{"formula": "CoAgAl", "sg": "I4mm", "xc": "DFT (PBE)", "remark": "doubtful", "average DOS within approximately ±0.2 eV of the Fermi level [states/eV per atom]": 0.486}
{"formula": "AgSiF6", "sg": "P-1", "case": "2D form, 1L", "xc": "PBE+D3(BJ)", "average DOS within approximately ±0.2 eV of the Fermi level [states/eV per atom]": 0.646}
{"formula": "MnP-type platinum monogermanide(001)", "case": "6.1 Å thick film", "xc": "DFT (PBEsol)", "average DOS within approximately ±0.2 eV of the Fermi level [states/eV per atom]": 0.507}
{"formula": "HfZrCN(11-20)", "sg": "R3m", "case": "8.1 Å thick film", "xc": "DFT (PBEsol)", "remark": "doubtful", "average DOS within approximately ±0.2 eV of the Fermi level [states/eV per atom]": 0.282}
{"formula": "TaAl(010)", "sg": "Cmmm", "case": "14.8 Å thick film", "xc": "DFT (PBEsol)", "average DOS within approximately ±0.2 eV of the Fermi level [states/eV per atom]": 0.522}
{"formula": "Ag2NiSn", "case": "(100)-oriented film, with a thickness of about 9 Å, orientation given in the ordered crystal's own axes", "xc": "DFT (PBE)", "remark": "doubtful", "average DOS within approximately ±0.2 eV of the Fermi level [states/eV per atom]": 0.555}
{"formula": "LiCdSn", "sg": "P63/mmc", "case": "(11-20) surface, 7.2 Å film", "xc": "DFT (PBEsol)", "average DOS within approximately ±0.2 eV of the Fermi level [states/eV per atom]": 0.423}
{"formula": "PdNiSi2", "sg": "Pmn2_1", "xc": "DFT (r2SCAN)", "average DOS within approximately ±0.2 eV of the Fermi level [states/eV per atom]": 0.284}
{"formula": "ScNbPTe2", "sg": "R3m", "xc": "DFT-LDA", "average DOS within approximately ±0.2 eV of the Fermi level [states/eV per atom]": 0.693}
{"formula": "HfTaS2Se2", "sg": "P2/m", "case": "2D form, 1L", "xc": "DFT-LDA", "average DOS within approximately ±0.2 eV of the Fermi level [states/eV per atom]": 0.367}
{"formula": "NiCo2Si6", "sg": "Immm", "xc": "DFT (PBEsol)", "average DOS within approximately ±0.2 eV of the Fermi level [states/eV per atom]": 0.212}
{"formula": "PdNiGeSi", "sg": "Pmn2_1", "xc": "DFT (r2SCAN)", "average DOS within approximately ±0.2 eV of the Fermi level [states/eV per atom]": 0.303}
{"formula": "CSi3(11-20)", "sg": "P3m1", "case": "5.1 Å thick film", "xc": "PW91", "average DOS within approximately ±0.2 eV of the Fermi level [states/eV per atom]": 0.477}
{"formula": "Pt2Mo-type VNi2(010)", "case": "7.1 Å thick film", "xc": "DFT (r2SCAN)", "average DOS within approximately ±0.2 eV of the Fermi level [states/eV per atom]": 1.232}
{"formula": "L10 NiCu(110)", "case": "7.0 Å thick film", "xc": "DFT (PBE)", "remark": "doubtful", "average DOS within approximately ±0.2 eV of the Fermi level [states/eV per atom]": 1.422}
{"formula": "PtSn", "case": "(10-10)-oriented film, ca. 7 Å thick, outermost tin exchanged for germanium", "xc": "optB88-vdW", "average DOS within approximately ±0.2 eV of the Fermi level [states/eV per atom]": 0.553}